DFT results

Calculations on Fr₂KInBi₂ [Ibam] with r2SCAN+rVV10 yield a mean atomic volume of 45 Å³ per atom.

Calculations on CaZr(SO₄)₃ [R3c] with r2SCAN yield a mean atomic volume of 16 Å³ per atom.

With r2SCAN, we obtain for ScRuPtZn [Pmmm] a mean atomic volume of 15 Å³ per atom.

With r2SCAN+U, we obtain for Sr4CaFe5O15 [P4/m] a mean atomic volume of 11 Å³ per atom.

With r2SCAN, we obtain for MoCr₄Pt [F-43m] a mean atomic volume of 13 Å³ per atom.

Calculations on MgSiF₆ [P-31c] with r2SCAN yield a mean atomic volume of 11 Å³ per atom.

Calculations on Ag₂AsOF₅ [Imm2] with r2SCAN yield a mean atomic volume of 17 Å³ per atom.

Calculations on MnGe₃I₈ [R-3m] with r2SCAN+U+rVV10 yield a mean atomic volume of 35 Å³ per atom.